Computed values

* 2H-SiC (space group P63mc), +1.5% biaxial strain in the (0001) plane, other dimensions held: CHGNet 0.3.0 (machine-learned potential) strain-induced change in total energy 6.536 meV per atom, average in-plane normal stress (+ tensile, − compressive) 6.056 GPa
* Ni8GeSi7 (space group Cm), -1.6% biaxial strain in the (001) plane: r2SCAN (remark: doubtful) strain-induced change in total energy 5.558 meV per atom
* SnGeS2Se2, sheet, -1% uniaxial strain along a shortest lattice vector: WC strain-induced change in total energy 0.919 meV per atom, σ_2D (uniaxial, tensile positive) -0.716 N/m
* Sn2ZnO3 (space group C2/m, No. 12), (001) plane strained biaxially by +3%: PBEsol strain-induced change in total energy 12.88 meV per atom, average in-plane normal stress (+ tensile, − compressive) 4.081 GPa
* α-Zr, (10-10) plane strained biaxially by +3%: EAM (force field) strain-induced change in total energy 19.52 meV per atom, average in-plane normal stress (+ tensile, − compressive) 4.413 GPa
* Zr2CoCu (space group Pm), +1.5% uniaxial strain along [001]: SevenNet-l3i5 (machine-learned potential) strain-induced change in total energy 0.444 meV per atom, σ (uniaxial, tension positive) 0.585 GPa
* CoNiSi4 (space group R-3m, No. 166), uniaxial strain ε = +3% along [0001]: GFN1-xTB (tight binding) strain-induced change in total energy 4.064 meV per atom, σ (uniaxial, tension positive) 2.818 GPa
* SnGe2Si3N8 (space group C2, No. 5), (001) plane strained biaxially by -2.4%: r2SCAN strain-induced change in total energy 19.44 meV per atom, average in-plane normal stress (+ tensile, − compressive) -11.71 GPa
* SbGaNP (space group Pm, No. 6), uniaxial strain ε = -0.75% along [001]: MACE-MPA-0 (machine-learned potential) strain-induced change in total energy 0.150 meV per atom, σ (uniaxial, tension positive) -0.319 GPa
* ordered W0.25Mo0.75N (space group P-6m2, No. 187), +3.38% [11-20]/[1-100] shear strain: PET-OMAD-S (machine-learned potential) strain-induced change in total energy 5.774 meV per atom, tangential stress 5.898 GPa
* Sc2InGaO6 (space group Cm, No. 8), uniaxial strain ε = +0.75% along [010]: PBE strain-induced change in total energy 0.390 meV per atom, σ (uniaxial, tension positive) 1.371 GPa
* ordered Zr0.5Ti0.5O2 (space group Cm, No. 8), uniaxial strain ε = -0.8% along [010]: LDA strain-induced change in total energy 0.451 meV per atom, σ (uniaxial, tension positive) -1.407 GPa
* hexagonal WSi2 (space group P6222), -3% biaxial strain in the (0001) plane: r2SCAN strain-induced change in total energy 38.53 meV per atom, average in-plane normal stress (+ tensile, − compressive) -16.52 GPa
* PdPt2Co3O6 (space group C2/m, No. 12), +2.4% equibiaxial strain in (001), other strain components zero: PET-OMat-S (machine-learned potential) strain-induced change in total energy 13.71 meV per atom, average in-plane normal stress (+ tensile, − compressive) 8.245 GPa
* CaZrO3 (space group Cm, No. 8), (010) plane strained biaxially by -0.8%: PBE strain-induced change in total energy 1.052 meV per atom, average in-plane normal stress (+ tensile, − compressive) -1.212 GPa
* Pt3SeS5, nanosheet, isotropic in-plane strain of +2.25%: rSCAN strain-induced change in total energy 13.01 meV per atom, average in-plane stress (tensile positive) 2.500 N/m
* TiSSe, sheet, +1.5% uniaxial strain in its plane, at right angles to a shortest lattice vector: CHGNet 0.3.0 (machine-learned potential) strain-induced change in total energy 0.604 meV per atom, σ_2D (uniaxial, tensile positive) 0.431 N/m
* VTaC2 (space group R-3m), +0.75% uniaxial strain along [0001]: PET-OMat-S (machine-learned potential) strain-induced change in total energy 0.716 meV per atom, σ (uniaxial, tension positive) 2.968 GPa
* zinc-blende AlAs (space group F-43m), -3% biaxial strain in the (110) plane: GFN1-xTB (tight binding) strain-induced change in total energy 14.35 meV per atom, average in-plane normal stress (+ tensile, − compressive) -3.457 GPa
* Ga2AlInO6 (space group R3, No. 146), -3% equibiaxial strain in (0001), other strain components zero: PBE strain-induced change in total energy 32.15 meV per atom, average in-plane normal stress (+ tensile, − compressive) -17.10 GPa
* ordered W0.5Mo0.5 (space group Cmme, No. 67), (001) plane strained biaxially by -1.6%: PBEsol (remark: doubtful) strain-induced change in total energy 13.04 meV per atom
* delta-GaSe (space group P63mc, No. 186), (0001) plane strained biaxially by +1.2%: CHGNet 0.3.0+D3(BJ) (machine-learned potential) strain-induced change in total energy 1.886 meV per atom, average in-plane normal stress (+ tensile, − compressive) 1.065 GPa
* α-SnO (space group P4/nmm, No. 129), uniaxial ε_[001] = +2.4%, ε_⊥ = 0: PBE+D3(BJ) strain-induced change in total energy 0.745 meV per atom, σ (uniaxial, tension positive) 0.872 GPa
* ordered Hf0.75Zr0.25O2 (space group Amm2, No. 38), uniaxial strain ε = +0.8% along [100]: PBEsol strain-induced change in total energy 0.501 meV per atom, σ (uniaxial, tension positive) 1.940 GPa